DFT results

Within RPBE//rev-vdW-DF2, the reaction 2 RuH2(PF3)4(g) + 6 SiH2I2(g) → Ru2Si3(s) + 3 SiI4(g) + 8 PF3(g) + 8 H2(g) (remark: this method missed its lab check, putting depositions too far uphill) is found to have an electronic reaction energy of 0.73 eV, a reaction free energy with each gas at 1 bar (200 °C) of -6.64 eV, a reaction free energy with each gas at 1 bar (300 °C) of -8.02 eV and a reaction free energy with each gas at 1 bar (400 °C) of -9.39 eV.
Within r²SCAN+rVV10//rev-vdW-DF2, cyclo[CH(O)CH2CHCHCHCH] adsorbed on Mo(110) (remark: the same calculation in rev-vdW-DF2 missed its lab check) is found to have a formation energy (against H2O(g), CH4(g) and H2(g)) of 3.99 eV.
Within r²SCAN+rVV10, a vacuum-separated Hf₀.₅Zr₀.₅O₂ (001) slab containing 6 cation planes and constructed from the tetragonal structure (space group P42/nmc) (clean film at a biaxial strain of -1.5%, Hf planes alternating with Zr planes, indexed to a 3.6 × 3.6 × 5.2 Å bulk cell) (remark: not checked against measurements) is found to have a mean bond length of O bound to 2 cations (at the surface) of 2.01 Å, a mean Bader charge of O bound to 2 cations (at the surface) of -1.27 e, a mean bond length of O bound to 4 cations (at the surface) of 2.23 Å and a mean Bader charge of O bound to 4 cations (at the surface) of -1.33 e.
Within rev-vdW-DF2 on r²SCAN+rVV10 geometries, one H2 molecule in a-SiCN:H (21 at.% H, Si₄₆N₃₂C₂₆H₂₈) (lowest-energy solute site in one amorphous cell, centred 2.42 Å from the nearest atom of the solute-free host, minimum solute–host separation r(H–H) = 2.38 Å) (remark: not checked against measurements; the glass is a bond-switching model; for the intact gas, which may also react with the glass) is found to have a solution energy (from the free gas, negative if bound) of -0.17 eV.
the reaction Ru(C2H5)Cp(CO)* → Ru(C2H5)(Cp)* + CO* on Ru(10-11) was studied in rev-vdW-DF2 (remark: the barrier may be far too high, as the path may not begin at the reactant's lowest pose; the path may not begin at the reactant's pose), where its Ru-C distance in the transition state (breaking bond) equals 2.44 Å, its magnitude of the transition state's imaginary frequency (rigid slab) equals 147 cm-1, its net Bader charge on the adsorbate in the transition state equals -0.26 e and its zero-point correction to the forward barrier equals 0.02 eV.
Within r²SCAN+rVV10, Ge2H6 adsorbed on dimerized Si(100)-(2×1) surface saturated with one Cl atom per dimer atom (1.18 nm² surface unit cell) is found to have a change in the cell's dipole moment on adsorption (positive if its positive end points outward) of -0.03 e Å, a zero-point correction to the adsorption energy of 0.02 eV and a harmonic entropy of adsorption (250 °C, 1 bar) of -139 J/(mol K).
Within ωB97M-V/SMD//B3LYP-D4, the aqueous cleavage of the Ge-Ge bond of GeH2(GeH3)-GeH3 (a cluster model of germanium) by OH⁻ (3 further explicit waters, etchant at 1 mol/L, direct path with no adduct) (remark: this method missed its lab check; the change with temperature is unreliable; ωB97M-V's barriers for Ge and SiGe are far above those from measured etch rates) is found to have a Gibbs energy barrier at 80 °C (largest rise from the reactants or any minimum reached first) of 120.1 kJ/mol and a log10 of the Eyring rate per bond in s⁻¹ (80 °C, 1 mol/L of etchant) of -4.9.
one Pt atom filling a single Si vacancy 5.0 Å beneath the Ni/Si-terminated (010) facet of NiSi (crystal axes b, a, c in order of increasing length) was studied in rev-vdW-DF2 (remark: this method missed its lab check on pure metals), where its substitution energy (Pt taken from solid Pt, Si returned to solid Si) equals 1.52 eV.